DFT results

[r²SCAN] copper chromium hafnium selenide Cu2Cr3HfSe8 in R-3m: avg. on-site spring constant k of Cu = 80 N/m, avg. on-site spring constant k of Cr = 144 N/m, avg. on-site spring constant k of Hf = 143 N/m, avg. on-site spring constant k of Se = 133 N/m
[r²SCAN] D03 Ta3W in Fm-3m, at 300 K: cubic anharmonic force as a percentage of the harmonic force at classical thermal displacements = 9, percent of heat-carrying phonon scattering due to four-phonon processes = 15, percentage of lattice thermal conductivity from wave-like tunnelling = 0.00